NaNbS2 (space group #194), +3% biaxial strain parallel to (10-10)
functional: GW (G₀W₀@PBEsol)
theoretical energy band gap: 0.8 eV

WMoTe4 (space group #11), uniaxial strain ∥ [010]: -3.6%, transverse dimensions constant
functional: r2SCAN+D3(BJ)
mean NN distance: 2.723 Å
smallest first-neighbour distance of molybdenum: 2.683 Å
distance from Mo to its farthest first-shell neighbor: 2.850 Å

PbSiGe2 (space group #25), under uniaxial strain of -1.6% in the [100] direction
functional: DFT (PBE)
density of electronic states g(E) within roughly 0.2 eV on either side of the Fermi level: 0.099 states/eV per atom
E_strain: 1.670 meV per atom
applied uniaxial stress (σ > 0 for tension): -1.192 GPa

TlNaTiF6 (space group #216)
functional: PET-MAD-S 1.6 (machine-learned potential)
ΔE_f: -3.3 eV/atom

Ga2AlPAs2 (space group Imm2), +2.4% uniaxial strain along [001]
functional: PET-OMat-S+D3(BJ) (machine-learned potential)
E_strain: 2.949 meV per atom
applied uniaxial stress (σ > 0 for tension): 1.875 GPa

TiVO3 (space group #161), -2% biaxial strain parallel to (10-10)
functional: PET-OMat-S+D3(BJ) (machine-learned potential)
E_strain: 6.892 meV per atom
average in-plane normal stress (+ tensile, − compressive): -5.201 GPa

Ag3In4 (space group #139), under uniaxial strain of +1.5% in the [001] direction
functional: r2SCAN+D3(BJ)-ATM
volume per atom: 22 Å3/atom

AgCu (space group #123), under uniaxial strain of -3% in the [001] direction
functional: DFT-LDA
theoretical energy band gap: 0.0 eV

Ni3Au3Sn2 (space group #6)
functional: PET-OMat-S (machine-learned potential)
lowest Γ-point phonon frequency excluding acoustic modes (imaginary reported as negative): 30.61 cm-1

Ba4MgZnAs4 (space group I222), -1.5% biaxial strain in the (001) plane
functional: DFT (PBE)
remark: doubtful
hole eff. mass (directional harmonic avg.): 0.486 m_0

LaLuSi2O7 (space group #5), under +2.25% shear between [100] and [010]
functional: PBE0@PBE
theoretical E_g^dir: 7.524 eV

Sc2In2GaN5 (space group #8)
functional: MACE-MPA-0 (machine-learned potential)
volume per atom: 12 Å3/atom